{"compound": "rhombohedral SiC", "space_group": "R-3m, #166", "method": "HSE06 hybrid DFT", "remark": "or more", "HSE06 hole effective mass along the heaviest direction [m0]": 50}
{"compound": "tetragonal Ca2Cu3O4Cl2", "space_group": "I4/mmm, #139", "system": "carriers: holes", "method": "HSE06 hybrid DFT", "remark": "or more, without spin-orbit coupling", "HSE06 hole effective mass along the heaviest direction [m0]": 50}
{"compound": "orthorhombic Tl2(HF2)F", "space_group": "Immm, #71", "method": "HSE06 hybrid DFT", "remark": "or more", "HSE06 hole effective mass along the heaviest direction [m0]": 50}
{"compound": "NaYCu2O4", "space_group": "I4/mmm", "method": "HSE06 hybrid DFT", "remark": "or more, without spin-orbit coupling", "HSE06 hole effective mass along the heaviest direction [m0]": 50}